BaCuO2 (space group P42/mmc) | r2SCAN+U, quasi-harmonic to first order | c-axis thermal expansion coefficient at 300 K (r2SCAN+U) 11.1 ppm/°C